compound; system; method; remark; result
isolated neutral Y–Re atom pair; state: lowest found, energy reference: free atoms; scalar-relativistic r2SCAN; "not checked against measurements; lacks spin-orbit coupling, which matters here"; "interaction energy at a separation of 1.1 Å 135.6 eV; interaction energy at a separation of 1.2 Å 82.97 eV; interaction energy at a separation of 1.3 Å 50.24 eV; interaction energy at a separation of 1.4 Å 29.66 eV; interaction energy at a separation of 1.5 Å 16.79 eV; interaction energy at a separation of 1.6 Å 8.942 eV"
an isolated pair of neutral Mn and Hg atoms; lowest electronic state found, relative to the separate atoms; scalar-relativistic r2SCAN; not checked against measurements; "interaction energy at a separation of 0.3 Å 10971.5 eV; interaction energy at a separation of 0.35 Å 7268.9 eV; interaction energy at a separation of 0.4 Å 4940.9 eV; interaction energy at a separation of 0.45 Å 3478.1 eV; interaction energy at a separation of 0.5 Å 2517.7 eV; interaction energy at a separation of 0.6 Å 1370.7 eV"
an isolated pair of neutral Os and Pt atoms; lowest electronic state found, relative to the separate atoms; scalar-relativistic LDA; not checked against measurements; "interaction energy at a separation of 0.45 Å 7755.7 eV; interaction energy at a separation of 0.5 Å 5415.8 eV; interaction energy at a separation of 0.6 Å 2757.9 eV; interaction energy at a separation of 0.7 Å 1517.0 eV; interaction energy at a separation of 0.8 Å 869.0 eV; interaction energy at a separation of 0.9 Å 511.1 eV"
isolated neutral F–Ni atom pair; state: lowest found, energy reference: free atoms; scalar-relativistic Hartree-Fock; not checked against measurements; interaction energy at a separation of 1.5 Å -1.008 eV
isolated neutral Na–Xe atom pair; state: lowest found, energy reference: free atoms; scalar-relativistic PBE0; "not checked against measurements; the basis may hold a barely bound electron too tightly"; interaction energy at a separation of 0.35 Å 2995.0 eV
isolated neutral W–Bi atom pair; state: lowest found, energy reference: free atoms; scalar-relativistic CCSD(T); not checked against measurements; "interaction energy at a separation of 1 Å 359.9 eV; interaction energy at a separation of 1.1 Å 232.3 eV"
an isolated pair of neutral Li and Sb atoms; lowest electronic state found, relative to the separate atoms; scalar-relativistic LDA; not checked against measurements; "interaction energy at a separation of 0.8 Å 81.20 eV; interaction energy at a separation of 0.9 Å 51.16 eV; interaction energy at a separation of 1 Å 32.99 eV; interaction energy at a separation of 1.1 Å 21.80 eV; interaction energy at a separation of 1.2 Å 14.71 eV; interaction energy at a separation of 1.3 Å 10.07 eV"
an isolated pair of neutral S and Xe atoms; lowest electronic state found, relative to the separate atoms; scalar-relativistic CCSD(T); not checked against measurements; "interaction energy at a separation of 1.5 Å 23.42 eV; interaction energy at a separation of 1.6 Å 15.23 eV; interaction energy at a separation of 1.8 Å 6.224 eV; interaction energy at a separation of 2 Å 2.484 eV; interaction energy at a separation of 2.2 Å 1.101 eV; interaction energy at a separation of 2.4 Å 0.734 eV"
isolated neutral Cd–Os atom pair; state: lowest found, energy reference: free atoms; scalar-relativistic MP2; "not checked against measurements; lacks spin-orbit coupling, which matters here"; "interaction energy at a separation of 1.1 Å 176.4 eV; interaction energy at a separation of 1.2 Å 114.9 eV; interaction energy at a separation of 1.3 Å 74.96 eV; interaction energy at a separation of 1.4 Å 50.17 eV; interaction energy at a separation of 1.5 Å 32.66 eV; interaction energy at a separation of 1.6 Å 21.72 eV"
isolated neutral Li–Cu atom pair; state: lowest found, energy reference: free atoms; scalar-relativistic r2SCAN; not checked against measurements; "interaction energy at a separation of 0.7 Å 63.87 eV; interaction energy at a separation of 0.8 Å 37.53 eV; interaction energy at a separation of 0.9 Å 22.40 eV; interaction energy at a separation of 1 Å 13.62 eV; interaction energy at a separation of 1.1 Å 8.372 eV; interaction energy at a separation of 1.2 Å 5.080 eV"
an isolated pair of neutral Be and Zn atoms; lowest electronic state found, relative to the separate atoms; scalar-relativistic LDA; not checked against measurements; "interaction energy at a separation of 0.1 Å 8508.8 eV; interaction energy at a separation of 0.125 Å 5925.7 eV; interaction energy at a separation of 0.15 Å 4309.2 eV; interaction energy at a separation of 0.2 Å 2457.5 eV; interaction energy at a separation of 0.25 Å 1508.0 eV; interaction energy at a separation of 0.3 Å 985.5 eV"
isolated neutral Kr–Cs atom pair; state: lowest found, energy reference: free atoms; scalar-relativistic LDA; not checked against measurements; "interaction energy at a separation of 2.2 Å 5.305 eV; interaction energy at a separation of 2.4 Å 2.697 eV; interaction energy at a separation of 2.6 Å 1.310 eV; interaction energy at a separation of 2.8 Å 0.594 eV; interaction energy at a separation of 3 Å 0.239 eV; interaction energy at a separation of 3.25 Å 0.045 eV"